According to r2SCAN0, cubic Heusler Ni₂MnGa has a μ_spin(Ni) of 1.07 μB and a μ_spin(Mn) of 4.08 μB. As measured, it has an ordered moment of 0.24 μB (L2_1, for Ni, extrapolated to 0 K, polarised neutron scattering) and an ordered moment of 2.74 μB (L2_1, for Mn, extrapolated to 0 K, polarised neutron scattering).